First-principles data

Formula	Case	Theory	Remark	Result
non-crystalline In2O3	O atom (bonded to 4 In; 3.58 Å from the defect) at interstitial H (charge -1; as H on metal; nearest metals In at 1.9 Å, In at 2.0 Å, In at 2.9 Å, In at 3.1 Å and In at 3.1 Å)	DFT (r2SCAN)	not checked against measurements; a learned potential made the glass; usually not the lowest form at this charge; without the cell's charged background, about 0.2 eV higher per unit of positive charge; with the core hole its sign may differ	initial-state contribution to the O 1s binding energy shift from the average over O atoms in the defect-free film 0.16 eV; initial-state O 1s core-level binding energy shift relative to the same atom in the defect-free structure -0.29 eV
amorphous mixed oxide of indium, gallium and zinc in the atomic proportions 4:1:1	O atom (bonded to 4 In; 3.34 Å from the defect) at interstitial H (charge -1; as H on metal; nearest metals In at 1.7 Å, In at 2.1 Å, In at 3.1 Å, Ga at 3.2 Å and Ga at 3.4 Å)	DFT (r2SCAN)	not checked against measurements; a learned potential made the glass; usually not the lowest form at this charge; without the cell's charged background, about 0.2 eV higher per unit of positive charge; with the core hole its sign may differ	initial-state contribution to the O 1s binding energy shift from the average over O atoms in the defect-free film 0.25 eV; initial-state O 1s core-level binding energy shift relative to the same atom in the defect-free structure -0.12 eV
amorphous InGaZnO4 of low density (5.53 g/cm³)	O atom (bonded to 1 In, 1 Ga and 2 Zn; 3.74 Å from the defect) at interstitial H (charge -1; as H on metal; nearest metals Zn at 1.7 Å, Ga at 1.8 Å, Zn at 2.2 Å, Ga at 2.9 Å and Ga at 3.1 Å)	DFT (r2SCAN)	not checked against measurements; a learned potential made the glass; usually not the lowest form at this charge; without the cell's charged background, about 0.2 eV higher per unit of positive charge; with the core hole its sign may differ	initial-state contribution to the O 1s binding energy shift from the average over O atoms in the defect-free film 0.00 eV; initial-state O 1s core-level binding energy shift relative to the same atom in the defect-free structure -0.15 eV
amorphous InGaO_x (In/Ga = 3/1)	O atom (bonded to 3 In and 1 Ga; 3.04 Å from the defect) at interstitial H (charge -1; as H on metal; nearest metals In at 1.8 Å, In at 2.0 Å, Ga at 2.4 Å, In at 2.9 Å and In at 3.5 Å)	DFT (r2SCAN)	not checked against measurements; a learned potential made the glass; usually not the lowest form at this charge; includes a lasting rearrangement of the glass; without the cell's charged background, about 0.2 eV higher per unit of positive charge; with the core hole its sign may differ	initial-state contribution to the O 1s binding energy shift from the average over O atoms in the defect-free film 0.07 eV; initial-state O 1s core-level binding energy shift relative to the same atom in the defect-free structure -0.02 eV
amorphous Ga-Zn oxide (Ga:Zn = 1:2)	O atom (bonded to 1 Ga and 3 Zn; 3.34 Å from the defect) at interstitial H (charge -1; as a hydroxyl; nearest metals Zn at 2.3 Å, Zn at 2.4 Å, Ga at 2.6 Å, Ga at 2.6 Å and Ga at 2.9 Å)	DFT (r2SCAN)	not checked against measurements; a learned potential made the glass; metals trap two of the electrons, and in HSE06 such forms are almost never as stable as charge +1; without the cell's charged background, about 0.2 eV higher per unit of positive charge; with the core hole its sign may differ	initial-state contribution to the O 1s binding energy shift from the average over O atoms in the defect-free film 0.20 eV; initial-state O 1s core-level binding energy shift relative to the same atom in the defect-free structure -0.28 eV
amorphous mixed oxide of indium, gallium and zinc in the atomic proportions 10:1:1	O atom (bonded to 2 In and 2 Zn; 3.56 Å from the defect) at an O vacancy holding two H (charge +2; as one H on metal and a hydroxyl; the missing O was bonded to 3 In and 1 Zn; nearest metals In at 1.9 Å, In at 2.3 Å, Zn at 2.6 Å, In at 2.8 Å and In at 3.4 Å)	DFT (r2SCAN)	not checked against measurements; a learned potential made the glass; without the cell's charged background, about 0.2 eV higher per unit of positive charge; with the core hole its sign may differ	initial-state contribution to the O 1s binding energy shift from the average over O atoms in the defect-free film -0.01 eV; initial-state O 1s core-level binding energy shift relative to the same atom in the defect-free structure 0.00 eV
amorphous GaZnO_x (Ga/Zn = 5/1)	O atom (bonded to 2 Ga and 1 Zn; 3.64 Å from the defect) at an O vacancy (charge +2; the missing O was bonded to 3 Ga and 1 Zn; nearest metals Ga at 1.9 Å, Zn at 2.4 Å, Ga at 2.4 Å, Ga at 2.5 Å and Ga at 3.2 Å)	DFT (r2SCAN)	not checked against measurements; a learned potential made the glass; without the cell's charged background, about 0.2 eV higher per unit of positive charge; with the core hole its sign may differ	initial-state contribution to the O 1s binding energy shift from the average over O atoms in the defect-free film 0.39 eV; initial-state O 1s core-level binding energy shift relative to the same atom in the defect-free structure 0.04 eV
amorphous mixed oxide of indium, gallium and zinc in the atomic proportions 3:1:1	O atom (bonded to 2 In, 1 Ga and 1 Zn; 2.92 Å from the defect) at interstitial H (charge -1; as H on metal; nearest metals In at 1.7 Å, In at 2.1 Å, In at 3.1 Å, In at 3.5 Å and Ga at 4.0 Å)	DFT (r2SCAN)	not checked against measurements; a learned potential made the glass; usually not the lowest form at this charge; includes a lasting rearrangement of the glass; without the cell's charged background, about 0.2 eV higher per unit of positive charge; with the core hole its sign may differ	initial-state contribution to the O 1s binding energy shift from the average over O atoms in the defect-free film 0.03 eV; initial-state O 1s core-level binding energy shift relative to the same atom in the defect-free structure 0.00 eV
amorphous mixed oxide of indium, gallium and zinc in the atomic proportions 2:1:2	O atom (bonded to 1 In and 3 Zn; 3.80 Å from the defect) at interstitial H (charge +1; as a hydroxyl; nearest metals Ga at 2.4 Å, In at 2.4 Å, In at 2.7 Å, Zn at 2.8 Å and Zn at 3.0 Å)	DFT (r2SCAN)	not checked against measurements; a learned potential made the glass; without the cell's charged background, about 0.2 eV higher per unit of positive charge; with the core hole its sign may differ	initial-state contribution to the O 1s binding energy shift from the average over O atoms in the defect-free film -0.35 eV; initial-state O 1s core-level binding energy shift relative to the same atom in the defect-free structure 0.07 eV
amorphous mixed oxide of indium, gallium and zinc in the atomic proportions 1:2:1	O atom (bonded to 1 In and 2 Ga; 2.74 Å from the defect) at an O vacancy (charge +2; the missing O was bonded to 2 Ga and 1 Zn; nearest metals Zn at 2.1 Å, Ga at 2.7 Å, Ga at 2.9 Å, Ga at 3.3 Å and Ga at 3.3 Å)	DFT (r2SCAN)	not checked against measurements; a learned potential made the glass; includes a lasting rearrangement of the glass; without the cell's charged background, about 0.2 eV higher per unit of positive charge; with the core hole its sign may differ	initial-state contribution to the O 1s binding energy shift from the average over O atoms in the defect-free film -0.20 eV; initial-state O 1s core-level binding energy shift relative to the same atom in the defect-free structure -0.39 eV
amorphous mixed oxide of indium, gallium and zinc in the atomic proportions 5:1:3	O atom (bonded to 2 In and 1 Zn; 3.49 Å from the defect) at an O vacancy holding two H (charge +2; as one H on metal and a hydroxyl; the missing O was bonded to 3 In and 1 Ga; nearest metals Ga at 1.8 Å, In at 2.3 Å, In at 2.3 Å, In at 2.3 Å and In at 3.5 Å)	DFT (r2SCAN)	not checked against measurements; a learned potential made the glass; without the cell's charged background, about 0.2 eV higher per unit of positive charge; with the core hole its sign may differ	initial-state contribution to the O 1s binding energy shift from the average over O atoms in the defect-free film -0.12 eV; initial-state O 1s core-level binding energy shift relative to the same atom in the defect-free structure 0.17 eV
amorphous mixed oxide of indium, gallium and zinc in the atomic proportions 3:1:2	O atom (bonded to 1 In and 3 Zn; 2.71 Å from the defect) at an O vacancy (charge +2; the missing O was bonded to 1 In and 2 Zn; nearest metals Zn at 2.2 Å, In at 2.6 Å, Zn at 2.9 Å, Zn at 3.2 Å and In at 3.2 Å)	DFT (r2SCAN)	not checked against measurements; a learned potential made the glass; without the cell's charged background, about 0.2 eV higher per unit of positive charge; with the core hole its sign may differ	initial-state contribution to the O 1s binding energy shift from the average over O atoms in the defect-free film 0.06 eV; initial-state O 1s core-level binding energy shift relative to the same atom in the defect-free structure 0.53 eV
amorphous In-Ga oxide (In:Ga = 1:5)	O atom (of a hydroxyl; neighbours Ga at 1.94 Å (which has 5 O), Ga at 2.16 Å (5 O); H at 0.978 Å; 0.98 Å from the defect) at interstitial H (charge -1; as a hydroxyl; nearest metals Ga at 2.6 Å, Ga at 2.6 Å, Ga at 2.7 Å, Ga at 2.8 Å and Ga at 2.8 Å)	DFT (r2SCAN)	not checked against measurements; a learned potential made the glass; metals trap two of the electrons, and in HSE06 such forms are almost never as stable as charge +1; includes a lasting rearrangement of the glass; without the cell's charged background, about 0.2 eV higher per unit of positive charge; with the core hole its sign may differ	initial-state contribution to the O 1s binding energy shift from the average over O atoms in the defect-free film -0.11 eV; initial-state O 1s core-level binding energy shift relative to the same atom in the defect-free structure -0.12 eV
amorphous mixed oxide of indium, gallium and zinc in the atomic proportions 1:3:2	O atom (bonded to 1 In, 1 Ga and 1 Zn; 3.02 Å from the defect) at interstitial H (charge -1; as H on metal; nearest metals In at 1.8 Å, Zn at 2.0 Å, In at 2.8 Å, Ga at 2.9 Å and Zn at 3.2 Å)	DFT (r2SCAN)	not checked against measurements; a learned potential made the glass; usually not the lowest form at this charge; without the cell's charged background, about 0.2 eV higher per unit of positive charge; with the core hole its sign may differ	initial-state contribution to the O 1s binding energy shift from the average over O atoms in the defect-free film -0.32 eV; initial-state O 1s core-level binding energy shift relative to the same atom in the defect-free structure -0.13 eV
amorphous InGaO_x (In/Ga = 1/1)	O atom (bonded to 1 In and 2 Ga; 3.74 Å from the defect) at interstitial H (charge -1; as H on metal; nearest metals Ga at 1.6 Å, In at 1.8 Å, Ga at 3.3 Å, In at 3.3 Å and In at 3.5 Å)	DFT (r2SCAN)	not checked against measurements; a learned potential made the glass; usually not the lowest form at this charge; includes a lasting rearrangement of the glass; without the cell's charged background, about 0.2 eV higher per unit of positive charge; with the core hole its sign may differ	initial-state contribution to the O 1s binding energy shift from the average over O atoms in the defect-free film 0.06 eV; initial-state O 1s core-level binding energy shift relative to the same atom in the defect-free structure 0.04 eV
amorphous In-Zn oxide (In:Zn = 1:1)	O atom (bonded to 3 In and 1 Zn; 2.85 Å from the defect) at interstitial H (charge -1; as H on metal; nearest metals In at 1.7 Å, In at 1.9 Å, In at 2.7 Å, In at 2.8 Å and In at 3.4 Å)	DFT (r2SCAN)	not checked against measurements; a learned potential made the glass; usually not the lowest form at this charge; without the cell's charged background, about 0.2 eV higher per unit of positive charge; with the core hole its sign may differ	initial-state contribution to the O 1s binding energy shift from the average over O atoms in the defect-free film 0.08 eV; initial-state O 1s core-level binding energy shift relative to the same atom in the defect-free structure -0.04 eV
amorphous mixed oxide of indium, gallium and zinc in the atomic proportions 2:2:1	O atom (bonded to 3 In and 1 Ga; 3.09 Å from the defect) at interstitial H (charge -1; as a hydroxyl; nearest metals Ga at 2.6 Å, In at 2.6 Å, Ga at 2.6 Å, In at 2.7 Å and Ga at 3.1 Å)	DFT (r2SCAN)	not checked against measurements; a learned potential made the glass; it may ionize in a larger cell; metals trap two of the electrons, and in HSE06 such forms are almost never as stable as charge +1; without the cell's charged background, about 0.2 eV higher per unit of positive charge; with the core hole its sign may differ	initial-state contribution to the O 1s binding energy shift from the average over O atoms in the defect-free film 0.81 eV; initial-state O 1s core-level binding energy shift relative to the same atom in the defect-free structure 0.03 eV
amorphous GaZnO_x (Ga/Zn = 1/1)	O atom (bonded to 3 Ga; 2.50 Å from the defect) at an O vacancy holding one H (charge -1; as H on metal; the missing O was bonded to 3 Ga; nearest metals Ga at 1.8 Å, Ga at 1.9 Å, Ga at 2.3 Å, Zn at 3.1 Å and Zn at 3.2 Å)	DFT (r2SCAN)	not checked against measurements; a learned potential made the glass; metals trap two of the electrons, and in HSE06 such forms are almost never as stable as charge +1; without the cell's charged background, about 0.2 eV higher per unit of positive charge; with the core hole its sign may differ	initial-state contribution to the O 1s binding energy shift from the average over O atoms in the defect-free film -0.27 eV; initial-state O 1s core-level binding energy shift relative to the same atom in the defect-free structure 0.00 eV
amorphous In-Ga-Zn oxide (In:Ga:Zn = 5:1:6)	O atom (bonded to 2 In and 2 Zn; 2.92 Å from the defect) at interstitial H (charge -1; as H on metal; nearest metals In at 1.9 Å, In at 2.0 Å, In at 2.2 Å, Zn at 2.9 Å and In at 3.5 Å)	DFT (r2SCAN)	not checked against measurements; a learned potential made the glass; usually not the lowest form at this charge; includes a lasting rearrangement of the glass; without the cell's charged background, about 0.2 eV higher per unit of positive charge; with the core hole its sign may differ	initial-state contribution to the O 1s binding energy shift from the average over O atoms in the defect-free film -0.17 eV; initial-state O 1s core-level binding energy shift relative to the same atom in the defect-free structure -0.18 eV
amorphous mixed oxide of indium, gallium and zinc in the atomic proportions 1:1:4	O atom (neighbours Ga at 1.92 Å (which has 4 O), Zn at 1.94 Å (4 O), Zn at 1.99 Å (4 O), Zn at 2.06 Å (4 O); 2.96 Å from the defect) at interstitial H (charge -1; as H on metal; nearest metals Zn at 1.7 Å, In at 2.0 Å, Zn at 2.4 Å, Zn at 3.1 Å and Ga at 3.3 Å)	DFT (r2SCAN)	not checked against measurements; a learned potential made the glass; usually not the lowest form at this charge; without the cell's charged background, about 0.2 eV higher per unit of positive charge; with the core hole its sign may differ	initial-state contribution to the O 1s binding energy shift from the average over O atoms in the defect-free film 0.18 eV; initial-state O 1s core-level binding energy shift relative to the same atom in the defect-free structure 0.55 eV
amorphous mixed oxide of indium, gallium and zinc in the atomic proportions 4:2:3	O atom (neighbours In at 2.07 Å (which has 5 O), In at 2.12 Å (6 O), In at 2.14 Å (6 O)), melt-quench model no. 3, without defects	DFT (r2SCAN)	not checked against measurements; a learned potential made the glass	initial-state contribution to the O 1s binding energy shift from the average over O atoms in the defect-free film -0.45 eV
non-crystalline Ga2O3	O atom (bonded to 3 Ga; 3.26 Å from the defect) at interstitial H (charge +1; as a hydroxyl; nearest metals Ga at 2.4 Å, Ga at 2.4 Å, Ga at 2.7 Å, Ga at 2.7 Å and Ga at 2.7 Å)	DFT (r2SCAN)	not checked against measurements; a learned potential made the glass; without the cell's charged background, about 0.2 eV higher per unit of positive charge; with the core hole its sign may differ	initial-state contribution to the O 1s binding energy shift from the average over O atoms in the defect-free film 0.87 eV; initial-state O 1s core-level binding energy shift relative to the same atom in the defect-free structure -0.03 eV
amorphous In-Zn oxide (In:Zn = 1:3)	O atom (bonded to 2 In and 2 Zn; 3.15 Å from the defect) at interstitial H (charge +1; as a hydroxyl; nearest metals Zn at 2.3 Å, In at 2.7 Å, Zn at 2.7 Å, Zn at 2.8 Å and In at 2.8 Å)	DFT (r2SCAN)	not checked against measurements; a learned potential made the glass; without the cell's charged background, about 0.2 eV higher per unit of positive charge; with the core hole its sign may differ	initial-state contribution to the O 1s binding energy shift from the average over O atoms in the defect-free film 0.37 eV; initial-state O 1s core-level binding energy shift relative to the same atom in the defect-free structure 0.20 eV
amorphous In-Ga oxide (In:Ga = 1:2)	O atom (bonded to 2 In and 1 Ga; 2.88 Å from the defect) at an O vacancy (charge +2; the missing O was bonded to 2 In and 2 Ga; nearest metals In at 2.1 Å, Ga at 2.4 Å, Ga at 2.5 Å, In at 2.5 Å and Ga at 3.6 Å)	DFT (r2SCAN)	not checked against measurements; a learned potential made the glass; without the cell's charged background, about 0.2 eV higher per unit of positive charge; with the core hole its sign may differ	initial-state contribution to the O 1s binding energy shift from the average over O atoms in the defect-free film -0.27 eV; initial-state O 1s core-level binding energy shift relative to the same atom in the defect-free structure 0.17 eV
amorphous mixed oxide of indium, gallium and zinc in the atomic proportions 1:3:6	O atom (bonded to 1 Ga and 3 Zn; 3.69 Å from the defect) at an O vacancy holding one H (charge -1; as H on metal; the missing O was bonded to 2 Ga and 1 Zn; nearest metals Ga at 1.8 Å, Zn at 2.0 Å, Ga at 2.4 Å, Zn at 2.5 Å and Zn at 3.1 Å)	DFT (r2SCAN)	not checked against measurements; a learned potential made the glass; it may ionize in a larger cell; metals trap two of the electrons, and in HSE06 such forms are almost never as stable as charge +1; without the cell's charged background, about 0.2 eV higher per unit of positive charge; with the core hole its sign may differ	initial-state contribution to the O 1s binding energy shift from the average over O atoms in the defect-free film 0.27 eV; initial-state O 1s core-level binding energy shift relative to the same atom in the defect-free structure 0.07 eV
amorphous mixed oxide of indium, gallium and zinc in the atomic proportions 2:1:1	O atom (bonded to 3 In and 1 Zn; 2.50 Å from the defect) at interstitial H (charge -1; as H on metal; nearest metals In at 1.8 Å, Zn at 2.0 Å, In at 2.8 Å, In at 2.9 Å and Ga at 2.9 Å)	DFT (r2SCAN)	not checked against measurements; a learned potential made the glass; usually not the lowest form at this charge; without the cell's charged background, about 0.2 eV higher per unit of positive charge; with the core hole its sign may differ	initial-state contribution to the O 1s binding energy shift from the average over O atoms in the defect-free film -0.42 eV; initial-state O 1s core-level binding energy shift relative to the same atom in the defect-free structure -0.08 eV
amorphous mixed oxide of indium, gallium and zinc in the atomic proportions 1:4:1	O atom (bonded to 3 Ga; 2.95 Å from the defect) at an O vacancy holding one H (charge -1; as H on metal; the missing O was bonded to 3 Ga; nearest metals Ga at 1.8 Å, Ga at 2.0 Å, Ga at 2.3 Å, In at 2.8 Å and Ga at 2.9 Å)	DFT (r2SCAN)	not checked against measurements; a learned potential made the glass; metals trap two of the electrons, and in HSE06 such forms are almost never as stable as charge +1; includes a lasting rearrangement of the glass; without the cell's charged background, about 0.2 eV higher per unit of positive charge; with the core hole its sign may differ	initial-state contribution to the O 1s binding energy shift from the average over O atoms in the defect-free film 0.14 eV; initial-state O 1s core-level binding energy shift relative to the same atom in the defect-free structure 0.19 eV
amorphous GaZnO_x (Ga/Zn = 2/1)	O atom (bonded to 2 Ga and 1 Zn; 2.46 Å from the defect) at an O vacancy holding two H (charge 0; as two H on metals; the missing O was bonded to 3 Ga; nearest metals Ga at 1.6 Å, Ga at 2.2 Å, Ga at 3.1 Å, Zn at 3.2 Å and Ga at 3.3 Å)	DFT (r2SCAN)	not checked against measurements; a learned potential made the glass; with the core hole its sign may differ	initial-state contribution to the O 1s binding energy shift from the average over O atoms in the defect-free film 0.31 eV; initial-state O 1s core-level binding energy shift relative to the same atom in the defect-free structure 0.23 eV
amorphous InZnO_x (In/Zn = 5/1)	O atom (bonded to 2 In and 1 Zn; 2.72 Å from the defect) at an O vacancy (charge +2; the missing O was bonded to 1 In and 2 Zn; nearest metals In at 2.4 Å, Zn at 2.4 Å, Zn at 2.7 Å, In at 3.6 Å and In at 3.7 Å)	DFT (r2SCAN)	not checked against measurements; a learned potential made the glass; without the cell's charged background, about 0.2 eV higher per unit of positive charge; with the core hole its sign may differ	initial-state contribution to the O 1s binding energy shift from the average over O atoms in the defect-free film -0.33 eV; initial-state O 1s core-level binding energy shift relative to the same atom in the defect-free structure 0.07 eV